| Crystal | Space group | Case | Functional | Result |
|---|---|---|---|---|
| Cr3RhN | Pm-3m | - | r²SCAN | share of sunlight that a flat surface absorbs 41 %; transmittance of daylight through a film 10 nm thick 21 %; plasmonic quality −ε1/ε2 at 633 nm 0.10; reflectance at 633 nm 59 %; redness a* less yellowness b* -2.5 |
| MgFeSi2O6 | C2/c | - | r²SCAN+U | net magnetic moment 0.00 μB per atom |
| LaNb7O19 | P321 | - | BSE on r²SCAN | linear dichroism of the O K edge 2.38 Mb; depth of the O K edge's first peak under the conduction band by the Bethe-Salpeter equation -0.1 eV |
| ScHfTi6N8 | Fm-3m | spin-orbit: if heavy | the bands' velocities (r²SCAN, with PBEsol's spin-orbit correction) | plasma energy in r2SCAN, with any correction for spin-orbit coupling 6.76 eV |
| CaPdIn | Pnma | - | r²SCAN+rVV10 | shear modulus 26 GPa; Young's modulus 69 GPa |
| CsMgPdF5 | Imma | - | r²SCAN+rVV10 | net magnetic moment 0.00 μB per atom |
| Pd2In3 | P-3m1 | - | r²SCAN | phonon-limited resistivity at 300 K along the best direction in r2SCAN 7.74 μΩ cm; ratio of the highest to the lowest resistivity by direction in r2SCAN 1.53; phonon-limited resistivity at 77 K by Ziman's formula in r2SCAN 1.72 μΩ cm; rise of the phonon-limited resistivity with temperature at 300 K in r2SCAN 0.347 % per K; Drude lifetime of the electrons at 300 K in r2SCAN 16.6 fs; plasma energy in r2SCAN 5.81 eV |
| TbCuSn2 | P4/nmm | - | r²SCAN | bulk modulus 71 GPa |
| PbZrO4 | P2_12_12 | - | r²SCAN | net magnetic moment 0.00 μB per atom |
| LaHfN2 | R-3m | - | r²SCAN | bulk modulus 195 GPa |
| TiMoN2 | P6_3/mmc | - | r²SCAN | depth of absorption at 30.4 nm by TDDFT 9.9 nm; depth of absorption at 58.4 nm by TDDFT 5.2 nm; reflectance at 30.4 nm by TDDFT 1.45 %; reflectance at 58.4 nm by TDDFT 21.3 % |
| InAlO3 | P6_3/mmc | - | r²SCAN | lattice thermal conductivity along a at 300 K by the Boltzmann equation in r2SCAN 30.03 W/(m K); lattice thermal conductivity along b at 300 K by the Boltzmann equation in r2SCAN 30.03 W/(m K); lattice thermal conductivity along c at 300 K by the Boltzmann equation in r2SCAN 26.31 W/(m K); free path beyond which half of the heat is carried at 300 K by the Boltzmann equation in r2SCAN 103.3 nm; mean lattice thermal conductivity with one isotope of each element at 300 K by the Boltzmann equation in r2SCAN 28.84 W/(m K); share of the heat-carrying phonons' scattering that is by four-phonon collisions at 300 K by the Boltzmann equation in r2SCAN 3.0 % |
| CsCl-type PdAl | - | - | r²SCAN | root-mean-square Fermi velocity 11.32 10⁵ m/s; plasma frequency along a 8.32 eV; plasma frequency along b 8.32 eV; plasma frequency along c 8.32 eV |
| Ba2Sc2O5 | Ima2 | - | r²SCAN | volume 16.3 Å³ per atom |
| Li2Se2 | P-1 | - | r²SCAN | volume 21.1 Å³ per atom |
| Ca2Zn7Ga | Amm2 | - | r²SCAN | formation energy -0.29 eV per atom |
| AgGaTeSe | Cc | - | r²SCAN | volume 27.7 Å³ per atom |
| wurtzite MgTe | P6_3mc | - | Boltzmann equation in r²SCAN+rVV10 | share of the lattice thermal conductivity that is tunnelling between modes at 300 K by the Boltzmann equation in r2SCAN 0.24 %; ratio of the best direction's lattice thermal conductivity to the worst's at 300 K by the Boltzmann equation in r2SCAN 1.20; lattice thermal conductivity in its worst direction at 300 K by the Boltzmann equation in r2SCAN 12.58 W/(m K); mean width of the phonons, as a share of their frequency, at 300 K by the Boltzmann equation in r2SCAN 0.92 %; mean lattice thermal conductivity at 300 K by the Boltzmann equation in r2SCAN 13.44 W/(m K) |
| NbGeH(11-21) surface | P-6m2 | - | r²SCAN | surface energy 1.99 J/m² |
| InSb2Te4 | R-3m | - | r²SCAN | volume 32.8 Å³ per atom |
| RuAsP | P2/m | - | ensemble Monte Carlo (on r²SCAN's valleys corrected by HSE06) | drift velocity of electrons at 100 kV/cm 1.01 10⁷ cm/s |
| BiMgO3 | P2_1/c | - | r²SCAN | formation energy -1.74 eV per atom |
| AgSbS16F6 | C2/c | - | r²SCAN+rVV10 | bulk modulus 14 GPa |
| BaZn2Si2O7 | Cmcm | - | r²SCAN | calculated band gap 4.01 eV |
| MgTiF6 | R-3 | - | r²SCAN+U+rVV10, without spin-orbit coupling, at 300 K | density-of-states mass of the holes 25.51 mₑ |
| SrPrCuGaO5 | Cc | - | r²SCAN | bulk modulus 121 GPa |
| ordered ZnSe0.25S0.75 | I-42m | temperature: 300 | derived from AMSET without the carriers' screening of phonons (r²SCAN's bands fitted to HSE06's, with spin-orbit coupling), and from the phonons' Boltzmann equation (r²SCAN) | peak figure of merit with electrons at 900 K for the lattice scaled from 300 K 0.066 |
| SiTe2 | P-3m1 | - | derived from Eliashberg theory (on r²SCAN's linear response, with PBEsol's spin-orbit correction) | thermodynamic critical field at 0 K 34 mT |
| double perovskite Ba2MgWO6(111) surface | Fm-3m | - | r²SCAN | surface energy 1.24 J/m² |
| CdAlSbTe | Pca2_1 | - | at 0 K, r²SCAN | largest clamped Pockels coefficient r 4.36 pm/V; clamped n³r in the best direction 113.2 pm/V; largest clamped n³r over the permittivity along the field 9.98 pm/V |
| monoclinic Cu2GeS3 | Cc | - | TASK | calculated excess of the least direct gap over the band gap in TASK 0.00 eV |
| PrSi | Pnma | - | PBEsol | logarithmic mean energy of the phonons that couple 16.0 meV; London penetration depth without defects 72 nm; coherence length without defects 1407 nm; product of λ and the phonons' mean square energy 167 meV² |